{"compound": "Si", "space_group": "Fd-3m", "system": "Ni on an interstitial site at the Shockley partial with a 30° angle between Burgers vector and dislocation line, Burgers vector 1/6⟨112⟩, line along ⟨110⟩, glide plane (111), core structure: glide set, with its core atoms paired along the line, one defect per 15.4 Å of line", "method": "HSE06 on r²SCAN geometries", "remark": "the same calculation in r2SCAN missed its lab check", "binding energy to the dislocation (positive if they attract, Fermi level 0.16 eV above the valence band) [eV]": 0.61, "binding energy to the dislocation (positive if they attract, Fermi level 1.11 eV above the valence band) [eV]": 0.61}